DFT results

formula & symmetry & functional & result \\
\hline
F4MnSn & C2/c & r²SCAN+U & volume 14.7 Å³/atom \\
Al2CoFe2IrTi2 & P-4m2 & r2SCAN & elastic constant (C11) 414 GPa; elastic constant (C12) 113 GPa; elastic constant (C13) 124 GPa; elastic constant (C33) 411 GPa; elastic constant (C44) 150 GPa; elastic constant (C66) 142 GPa \\
antiperovskite copper palladium nitride & - & r2SCAN & states at the Fermi level 0.058 per eV per atom \\
C18H14OS2 & P-1 & HSE06 & calculated band gap 3.22 eV \\